CaCl2 in Pbca by DFT (r2SCAN) => convex hull distance ΔE_hull 6 meV per atom, atomisation energy per atom 4.29 eV atom⁻¹, density ρ 2.45 g/cm^3 [experiment: CaCl2 (Pnnm): cohesive energy = 4.23 eV per atom, density = 2.26 g/cm³ (293 K)]
Ba2PuPoO6 in P-1 by r²SCAN+U => size of the spin moment per plutonium atom with spin-orbit interaction included 3.38 μ_B, total spin moment M_spin with spin–orbit coupling (SOC) 3.83 μB per formula unit